TiN (space group Fm3̄m, cubic), freestanding 0.63-nm-diameter nanowire oriented along the [111] direction, 24 atoms per unit cell, composition Ti₁₂N₁₂ / RPBE on rescaled r2SCAN geometries / minimum atomic magnetic moment m_min (negative when opposite to the largest moment) -0.22 Bohr magnetons / summed site magnetic moments Σm_i per 24-atom cell 0.48 Bohr magnetons